Simulation summary

r2SCAN on HSE06 geometries gives the Sc(Hf) defect in baddeleyite-type HfO2 (charge +1, spin 1, about C1 symmetry, nucleus: O with 1 Sc at 2.16 Å and 2 Hf at 2.16 to 2.23 Å, with the most spin) (remark: a lower, rearranged state exists) a quadrupole coupling eQVzz/h of ¹⁷O of -12.4 MHz and a net spin on the atom (in its Voronoi cell) of 0.708 electrons.